DFT results

At the r²SCAN+SOC level, orthorhombic WMoIrAl (#47) (remark: doubtful) shows an average Fermi velocity of 3.285 10⁵ m/s.

At the PET-OMat-S (machine-learned potential) level, PdPtNiSi3 (R3m) shows an incompressibility of 135 GPa.